Crystal; Space group; Case; Method; Remark; Result
the aqueous equilibrium [VO(H2O)5]²⁺ + NO3⁻ ⇌ [VO(NO3)(H2O)4]⁺ + H2O; -; ligand, in any protonation state: nitrate; ωB97M-V/C-PCM//B3LYP-D4 with no outer waters; the same calculation in ωB97M-V/SMD missed its lab check; log K for binding at 25 °C 7.0
2H-AlN; -; substitutional Sc on the Al site next to substitutional Zr on the Al site, charge 0, spin 1/2, about C1 symmetry, nucleus: Al with 4 N at 1.88 to 1.89 Å, 3.2 Å from the atom with the most spin; DD-PBE0 on HSE06 geometries; the isotropic part lacks core polarization; "isotropic hyperfine parameter a for ²⁷Al 16.3 MHz; ²⁷Al anisotropic hyperfine constant b (A∥ = a + 2b) 0.76 MHz"
one adsorbed As atom on the bare (110) surface of GaAs; -; -; PBEsol; "the same calculation in r2SCAN+rVV10 missed its lab check on barriers; a lower route may have been missed"; "lowest-barrier direction's hop activation energy 0.798 eV; hopping diffusion barrier along the second easiest direction 1.026 eV"
amorphous Ga-Zn oxide (Ga:Zn = 1:2); -; "Ga atom (bonded to 4 O; 3.63 Å from the defect) at an O vacancy (charge 0; the missing O was bonded to 1 Ga and 3 Zn; nearest metals Ga at 1.4 Å, Zn at 2.0 Å, Zn at 2.4 Å, Zn at 2.5 Å and Ga at 3.4 Å)"; LAK on r2SCAN geometries; "such values missed their lab check; a learned potential made the glass; includes a lasting rearrangement of the glass"; ⁷¹Ga quadrupolar coupling constant C_Q 14.4 MHz
bare Ni(111); -; "surface Ni atom (bonded to 9 Ni, and to C and Mo of the adsorbate; 0.1 Å above the adsorbate-free surface's top heavy atom; one of 2 alike) beside reacted Mo(CO)6 (split into C5MoO5 (on Ni) and CO (on Ni)), coverage 1.20 per nm²"; r2SCAN on r2SCAN+rVV10 geometries; other products may be lower; "Bader atomic charge q(Ni) in the electronic ground state 0.04 e; Bader charge on Ni in the core-hole state, including the charge of the hole 0.19 e; local spin magnetic moment on Ni in the ground state 0.74 μ_B; local spin moment m_s(Ni) with the core hole present -0.03 μ_B; full span of initial-state Ni 2p3/2 XPS shifts within the set of like atoms (highest − lowest) 0.11 eV"
Ti(0001) with a terrace Br coverage of 3.4 nm⁻²; -; etch step *TiBr2 + *Br → TiBr3(g) (the Ti is an adatom, and takes Br from the terrace), surface unit cell of 1.19 nm²; r2SCAN+rVV10; "not checked against measurements; r2SCAN+rVV10's magnetism here may be an artefact; the open-shell product is less sure"; "E_rxn to the isolated products 5.17 eV; product desorption energy 5.06 eV"
V2N; P-31m; substitutional Ge on the vanadium site, element-rich limits at μ_i = μ_i(pure element) or where a vacancy formation energy reaches zero, other compounds neglected; RPBE on r2SCAN geometries; not checked against measurements; "solution energy of Ge under V-rich conditions, relative to bulk Ge 3.34 eV; solution energy of Ge under N-rich conditions, relative to bulk Ge 2.07 eV"
H2O2-induced Si–Ge bond oxidation with F⁻ participation in aqueous medium for a cluster mimicking SiGe (Si(GeH3)2(OH)-GeH3); -; 3 additional explicit water molecules, 1 M preassociated etchant, stepwise oxidation; ωB97M-V/SMD//B3LYP-D4; "this method missed its lab check; ωB97M-V's barriers for Ge and SiGe are far above those from measured etch rates"; "electronic part (gas phase) of the Gibbs activation barrier at 25 °C -62.0 kJ/mol; contribution of implicit solvation to the free energy of activation at 25 °C 94.8 kJ/mol; zero-point energy contribution to the Gibbs free energy of activation at 25 °C -7.1 kJ/mol; thermal correction to ΔH‡ at 25 °C (ZPE not included) 1.2 kJ/mol; entropic component of the activation free energy (−TΔS, 25 °C) 52.3 kJ/mol"
gas-phase protolysis Mo((CH3)3CN)2Cl2 + N2H4 → Mo((CH3)3CN)2(NH2NH)Cl + HCl; -; -; r2SCAN-D4//ωB97X-D3(BJ); the same calculation in ωB97M-V missed its lab check on activation energies; relative enthalpy ΔH of the singlet TS in step 1 of 2 at 298 K (separated reactants as zero) -7.7 kJ/mol
Co(iPr-amd)2 adsorbed on Si-terminated CoSi2(111) precovered with 4.0 I per nm²; -; 1.49 nm² cell, iPr-amd: N,N'-diisopropylacetamidinate; r2SCAN+rVV10//rev-vdW-DF2; "the same calculation in rev-vdW-DF2 missed its lab check on clean surfaces; may be bound too weakly, as this method favours another spin"; E_ads (negative if bound) -1.19 eV
uncovered monoclinic ZrO2 (-111); -; ligand transfer O* + BF3 → O-BF2* + F*, which hands F to a top Zr atom (originally bonded to 6 O), surface unit cell of 1.33 nm²; ωB97M-V//r2SCAN+rVV10; "not checked against measurements; the ligand ends on another atom"; "ΔE_rxn (separated reactants → product) -2.26 eV; ΔE (separated reactants → product, best site) -2.47 eV"
interstitial H in amorphous In-W-O with an In/W atomic ratio of 14/1; -; E_F at CBM, ½H2 as reference state, 156-atom structure no. 4; HISS; "a learned potential made the glass; the activation energy is too high, to judge by measurements on In-Ga-Zn oxides"; E_f + E_m (lowest formation energy, long-range migration barrier), q = +1 0.00 eV
CH3CH(CH3)OH* → CH3C(CH3)OH* + H* on Ru(0001) precovered with 4.9 C2H5/nm²; -; 1.02 nm² surface supercell; harmonic transition-state theory on optB88-vdW//rev-vdW-DF2; "the same calculation in rev-vdW-DF2 missed its lab check on clean surfaces' barriers; the layer has a lower arrangement that the search missed; the search may have missed a lower arrangement of the layer; may be too fast, as any rise to the separated fragments isn't counted"; "decadic logarithm of the forward rate coefficient in s⁻¹ at 200 °C -0.6; decadic logarithm of the forward rate coefficient in s⁻¹ at 300 °C 1.7; decadic logarithm of the forward rate coefficient in s⁻¹ at 400 °C 3.3; log10 of the reactive sticking coefficient at 300 °C, neglecting site blocking by the layer -9.8"
CoSi; P213; free-standing 0.62 nm thick (110) film, 12 atomic layers, both faces Si-terminated and cut 0.58 Å above the next Co/Si layer, with 3.7 Cl atoms/nm² adsorbed in an ordered layer on the top face; RPBE on rescaled r2SCAN geometries; functionals differ widely on its moments; DOS at E_F per conductor atom 0.557 states/(eV atom)
transition state of the gas-phase abstraction MoH2(EtCp)2 + OH → MoH2(cyclo[C(CH2CH2)CHCHCHCH])(EtCp) + H2O; -; on the doublet potential energy surface; ωB97X-D3(BJ); -; "length of the C-H bond being cleaved 1.20 Å; C-H Mayer bond order (breaking bond) 0.71; length of the developing oxygen–hydrogen bond 1.35 Å; BO_Mayer(O–H) of the forming bond 0.37"
bare (110) face of RuAl; -; "surface Ru atom (bonded to 6 Al and 4 Ru, and to 2 C of the adsorbate; 0.2 Å above the adsorbate-free surface's top heavy atom; one of 2 alike) beside intact adsorbed RuCp2, adsorbed at a surface density of 1.00 × 10¹⁴ per cm²"; RPBE ΔSCF on r2SCAN+rVV10 geometries; "its lab check passed, but had no case like this; partly dissociated, with a bond stretched by over 18%; at best metastable, as a reacted form is lower"; E_B(Ru 3d5/2) − E_B(substrate Ru 3d5/2) 0.28 eV